Computed values

Task: estimate the PBEsol+DMFT result for a neutral V vacancy (next to 4 C and 2 N) in Hf2V2C3N [Pmmm] (32-atom cell).
Answer: largest lasting moment of a d shell in the paramagnet 0.525 μB and largest instantaneous moment of a d shell 1.790 μB

Task: estimate the GGA-PBEsol result for cubic ZrAuIn intermetallic [F-43m, No. 216].
Answer: median energy of the optical transitions 2.175 eV